Simulation summary

[r2SCAN on HSE06 geometries] α-alumina (space group R-3c), F substituting for O adjacent to N substituting for O (F_{O}–N_{O}), charge -1, spin 1/2, about C1 symmetry, nucleus: Al with 5 O at 1.87 to 2.11 Å, with the most spin (remark: this charge is never the stable one; the isotropic part lacks core polarization): isotropic component of the aluminum-27 hyperfine interaction = 1545 MHz, ²⁷Al anisotropic hyperfine constant b (A∥ = a + 2b) = 34.4 MHz
[PBEsol on HSE06 geometries] wurtzite aluminum nitride, Ta substituting for Al (Ta_{Al}), charge 0, spin 1, about C3v symmetry, nucleus: Al with 4 N at 1.87 to 1.92 Å, 2.88 Å from the atom with the most spin, mean of 3 alike (remark: the isotropic part lacks core polarization): isotropic component of the aluminum-27 hyperfine interaction = 15.4 MHz, ²⁷Al anisotropic hyperfine constant b (A∥ = a + 2b) = -0.19 MHz